First-principles data

formula	symmetry	system	theory	work function [eV]
(001) YHfAu<sub>4</sub> surface	P4/mmm, no. 123	outermost layer a half layer of Au, subsurface Y	r²SCAN	4.15
(101) Nd<sub>2</sub>Ni<sub>2</sub>Al surface	Immm, no. 71	outermost layer Al, subsurface Nd	r²SCAN	3.54
ScMgPd2Ga2	P-3m1	(10-10) surface, ending in PdGa over ScMg	r²SCAN	4.46
(10-11) CaPt<sub>5</sub> surface	P6/mmm, no. 191	outermost layer a half layer of Pt, subsurface Pt and CaPt<sub>2</sub>	r²SCAN	4.80
(10-12) MnCoGe surface	P3m1, no. 156	outermost layer Co, subsurface Ge and 2 Mn	r²SCAN	4.53
(100) BaCa<sub>3</sub>Zn<sub>2</sub> surface	P4mm, no. 99	outermost layer a half layer of Ca<sub>2</sub>Zn, subsurface BaCaZn	r²SCAN	2.91
(10-11) 4H-BaRuO<sub>3</sub> surface	-	outermost layer 2 O, subsurface Ru	r²SCAN	4.27
(010) Sc<sub>7</sub>Ge<sub>2</sub>Te<sub>2</sub> surface	Imm2, no. 44	outermost layer ScTe<sub>2</sub>, subsurface Sc	r²SCAN	4.01
(0001) NiAs-type FeSb surface	-	outermost layer Fe, subsurface Sb	r²SCAN	3.57
ScIr3B4	P63/m	(10-10) surface, ending in Ir over ScIr	r²SCAN	4.17
(001) Sr<sub>2</sub>Ni<sub>4</sub>InSb<sub>3</sub> surface	P-4m2, no. 115	outermost layer a half layer of Sr, subsurface Ni	r²SCAN	2.33
MnSi4P4	P1	(001) surface, ending in Si over P, Si and P	r²SCAN	4.83